According to r²SCAN+D3(BJ)-ATM, a two-dimensional crystal of TaSn2S4Se2 (C2/m) (1L nanosheet) (remark: doubtful: it includes the strain energy of another functional's geometry) has a ΔH_f of -0.63 eV atom⁻¹. According to r²SCAN+rVV10, the Bi_Se defect (next to 4 Cu) in ordered Cu2Te0.5Se2.5 (Pmmn) (substituted fraction x = 1/20) (remark: doubtful: it includes the strain energy of another functional's geometry) has a substitutional energy of 1.12 eV. At the DFT-PBEsol level, a (110) slab of Ta3MoN4 (tantalum molybdenum nitride) (P2/m) (slab thickness = 5.0 Å) shows a work function φ of 4.65 eV. According to PET-OMat-S (machine-learned potential), the Li_Au defect (12-fold site) in MgAu5Bi intermetallic (P4/mmm) (substituted fraction x = 1/20) has a substitutional energy of -0.77 eV. At the DFT-HSE06 level, the Hf_Ru defect in RuAl2 intermetallic (I4/mmm) (substituted fraction x = 1/9) (remark: doubtful: the moment doesn't fit the electron count, so bands are partly filled on this k-mesh) shows a calculated occupied-unoccupied gap of 0.000 eV, a net spin magnetic moment per cell of 3.499 Bohr magnetons and a max. atomic spin moment m_s of 1.025 Bohr magnetons. At the DFT-PBEsol level, TiInAl2N4 (titanium indium aluminum nitride) (Pm) shows a net magnetization of 0.10 μ_B/atom. According to DFT-PBEsol, a (010) slab of CrIrNi intermetallic (≈8-Å-thick layer with the outermost Cr substituted by W, indices in the ordered crystal's lattice basis) has an electronic density of states near the Fermi level (within about 0.2 eV) of 0.759 states/eV per atom. According to DFT-r2SCAN, the Ag_Ni defect in MgNi2Sb (magnesium nickel antimonide) (Fm-3m) (substituted fraction x = 1/16) has a unit cell dimension a of 6.159 Å, a mean dopant–neighbour distance over the 8 closest atoms of 2.754 Å and a relative change in volume per atom of 2.344 %. According to HSE12, a two-dimensional crystal of NaAlP2Se6 (C2) (2-layer slab) (remark: doubtful: differences from other cells or methods may come from unequal k-meshes, smearings or other settings) has a calculated direct gap E_g,dir of 3.490 eV. According to DFT-HSE06, Hg3CdTe4 (Pc) has a calculated E_g of 0.24 eV. At the DFT-HSE06 level, LuSn2 intermetallic (Cmcm) shows a calculated E_g of 0.00 eV. According to PET-OMat-S (machine-learned potential), Mn3CrCo4Ge4 (manganese chromium cobalt germanide) (C2/m) has a mean atomic volume of 12.3 Å³/atom. At the TM level, BaLa8Ir4 intermetallic (C2/m) shows an electronic density of states near the Fermi level (within about 0.4 eV) of 0.931 states/eV per atom. At the HLE17 level, ordered Sr0.5Ca0.5Pb2SnTe4 (I4/mmm) shows an orientationally averaged effective hole mass (harmonic average) of 0.255 mₑ. According to SevenNet-l3i5 (machine-learned potential), Sc2Zr3Zn2 intermetallic (R3m) has a B_0 of 66 GPa. According to DFT-HSE06, Ag7AuCuSn2 (Cm) has an electronic density of states near the Fermi level (within about 0.4 eV) of 0.247 states/eV per atom. At the DFT-PBEsol level, the As_P defect in Ta4CoP (tantalum cobalt phosphide) (P4/mcc) (substituted fraction x = 1/4) shows an electronic density of states near the Fermi level (within about 0.4 eV) of 0.714 states/eV per atom. According to PET-MAD-S 1.6 (machine-learned potential), Na3LiCu2As2 (Pm) has a polycrystalline shear wave velocity of 2.179 km s⁻¹ and a Debye temperature derived from elastic moduli of 267.9 K. According to BEEF-vdW, the I_Te defect (site 1 of 3) in Hf2TiTe6 (hafnium titanium telluride) (P-3m1) (substituted fraction x = 1/24) has a substitutional energy of -0.17 eV. At the DFT-PBEsol level, LiH3Si2O6 (Fdd2) shows a ΔH_f of -2.12 eV atom⁻¹. At the PET-OMat-S (machine-learned potential) level, a (100) slab of Ag2SiS3 (Cmc21) (slab thickness = 5.7 Å) shows a surface energy σ of 0.09 J/m2. At the DFT-HSE06 level, a two-dimensional crystal of TlGeF2Br (P21/m) (2-layer slab) (remark: doubtful: the cell may not be fully relaxed) shows an electron affinity of 3.02 eV. At the r²SCAN+SOC level, Hf substituting for Y (8-fold site) in Y5Si3 (P63/mcm) (1 in 20) shows a substitutional energy of 0.59 eV. According to DFT-HSE06, RbK2OsO4 (rubidium potassium osmium oxide) (I-4m2) (remark: doubtful: the run may have ended in a false, metastable or unconverged electronic or spin state) has a calculated E_g of 0.00 eV.